DFT results

- SnGe2As3 (space group Cm): PBEsol+D3(BJ) (remark: doubtful: it includes the strain energy of another functional's geometry) energy of mixing ΔE_mix (reference states: GeAs and SnAs, both in space group C2/m) 12.80 meV atom⁻¹